Calculated properties

Sc4Ge2O in I4/mmm / r2SCAN / unit cell dimension a: 4.148 angstrom / lattice parameter c: 14.72 angstrom